Calculated properties

[r2SCAN meta-GGA] Sr₂In₇Si (space group P-4m2, no. 115): colour CIELAB (L*) = 81, colour CIELAB (a*) = 1, colour CIELAB (b*) = -7, colour CIELAB (C*) = 7
[r2SCAN meta-GGA] La₃Mg (space group I4/mmm, no. 139): width of hyperbolic range = 0.00 eV, mean interband ε2 from 800 to 2500 nm = 55
[r²SCAN+rVV10] AgPtH₂Cl₈ (space group C2/m, no. 12): electron density of states mass = 4.1 m_e, effective density of conduction states at 300 K = 2.1e+20 per cm³, distance to the next conduction band of its spin = 1.49 eV, hole mass = 2.7 m_e, hole density of states mass = 4.4 m_e, effective density of valence states at 300 K = 2.3e+20 per cm³
[HSE06 hybrid DFT] Sr₂YCu₄O₈ (space group Cmmm, no. 65): calculated band gap = 0.00 eV